1. Y8CTe4Se3 (R-3m), neutral Y vacancy (13-fold site), 32-atom cell: PBEsol density of states within about 0.4 eV of the Fermi energy 0.329 states/eV per atom
2. GeS2 (P21/c): PET-MAD-S 1.6+D3(BJ) (machine-learned potential) formation energy -0.5 eV/atom; vs measured: GeS2 (phase not stated): formation enthalpy = -125.4 kJ/mol (298 K)
3. SrPt3P (C2/m), La substituting for Sr, 1 in 6: r²SCAN+rVV10+SOC (remark: doubtful: it includes the strain energy of another functional's geometry) substitution energy -1.2 eV
4. InNbO<sub>4</sub> (Pnc2), neutral point defect In<sub>Nb</sub>, 24-atom supercell: r2SCAN total spin magnetic moment of the cell 2 Bohr magnetons, max. atomic spin moment m<sub>s</sub> 0.673 Bohr magnetons
5. Zr3Ta2C5 (C2/m), (100) surface, 18.7 Å film: TM (remark: doubtful: it includes the strain energy of another functional's geometry) γ<sub>surf</sub> 4.4 J m-2
6. (11-20) Ir<sub>3</sub>Co surface (P-6m2), 8.1 Å thick: HSE06 density of states within about 0.2 eV of the Fermi energy 0.652 states/eV per atom, spin polarisation near the Fermi level -0.51 %, max. atomic spin moment m<sub>s</sub> 2.324 Bohr magnetons
7. Ca<sub>2</sub>MnSnSe<sub>4</sub> (P2/m), neutral point defect V<sub>Ca</sub> (site 2 of 2), 32-atom cell, μ<sub>i</sub> = μ<sub>i</sub>(pure element): PBEsol formation energy 3.9 eV
8. Al<sub>3</sub>B<sub>2</sub>P<sub>4</sub>As (Cm), point defect Ge<sub>Al</sub> (next to 1 As and 3 P), substitution level 1/21: TM (remark: doubtful: it includes the strain energy of another functional's geometry) substitution energy 1.4 eV